Calculated properties

Crystal	Case	Method	Remark	Result
gaseous In(hfac)	name: (hexafluoroacetylacetonato)indium	binary-encounter-Bethe (BEB) theory on Hartree-Fock orbitals with an ωB97M-V threshold	not checked against measurements	electron-impact ionization rate coefficient (Maxwellian electrons, kT = 2 eV) 3.3e-16 m³/s; electron-impact ionization rate coefficient (Maxwellian electrons, kT = 3 eV) 2.5e-15 m³/s
gaseous Si(SH)2	name: bis(sulfanyl)silicon	binary-encounter-Bethe (BEB) theory on G0W0 levels//ωB97X-D3(BJ)	not checked against measurements	electron-impact ionization rate coefficient (Maxwellian electrons, kT = 2 eV) 5.8e-16 m³/s; electron-impact ionization rate coefficient (Maxwellian electrons, kT = 3 eV) 4.2e-15 m³/s; electron-impact ionization rate coefficient (Maxwellian electrons, kT = 5 eV) 2.4e-14 m³/s; electron-impact ionization rate coefficient (Maxwellian electrons, kT = 10 eV) 1.1e-13 m³/s